{"compound": "Ca2RhVO6", "space_group": "P21/c", "method": "r²SCAN", "average partial charge on calcium by Bader partitioning [e]": 1.61, "average partial charge on rhodium by Bader partitioning [e]": 1.45, "average partial charge on vanadium by Bader partitioning [e]": 2.32, "average partial charge on oxygen by Bader partitioning [e]": -1.16}
{"compound": "Bi2O(SO4)2", "space_group": "P-1", "method": "r²SCAN", "electron density-of-states effective mass [m_e]": 3.2, "effective conduction band density of states (300 K) [per cm³]": 1.5e+20, "spacing of the two lowest CBs [eV]": 0.23, "effective mass (holes) [m_e]": 19, "m_h* (DOS) [m_e]": 10, "N_v at 300 K [per cm³]": 8.2e+20}
{"compound": "MgIr2Zn6", "space_group": "R-3m", "method": "r²SCAN", "worst-axis ρ_0λ [×10⁻¹⁶ Ω m²]": 27.3}
{"compound": "Zr3RhPd2Zn3", "space_group": "P-62m", "method": "r²SCAN", "Pd-site V_zz [×10²¹ V/m²]": 13.4, "EFG asymmetry (Pd)": 0.00, "size of the Pd NMR quadrupolar coupling C_Q [MHz]": 215, "highest ν_NQR(Pd) [MHz]": 64.4, "Zn-site V_zz [×10²¹ V/m²]": 2.56, "EFG asymmetry (Zn)": 0.03}
{"compound": "Au5GaSn", "space_group": "P4/mmm", "method": "r²SCAN", "Sn 5s PDOS per atom integrated over occupied states": 1.7, "normalized first moment of the occupied Sn 5s projected density of states about E_F [eV]": -7.10, "Sn 5p PDOS per atom integrated over occupied states": 2.7, "normalized first moment of the occupied Sn 5p projected density of states about E_F [eV]": -4.18}
{"compound": "Y4PdPt5", "space_group": "C2/m", "method": "r²SCAN", "nearest-neighbour bond length d(Pd–Pt) [angstrom]": 2.78, "first-neighbor distance r(Pt–Pt) [angstrom]": 2.80, "nearest-neighbour bond length d(Y–Pt) [angstrom]": 2.82}
{"compound": "NaTlRuBr6", "space_group": "C2", "method": "r²SCAN+rVV10", "splitting between the top valence band and the next same-spin band [eV]": 0.23}
{"compound": "MgRhAu", "space_group": "Cm", "method": "r²SCAN", "C_abs/V of a small sphere in water (400–700 nm) [μm²/μm³]": 18, "C_abs/V of a small sphere in water (700–1350 nm) [μm²/μm³]": 5.6}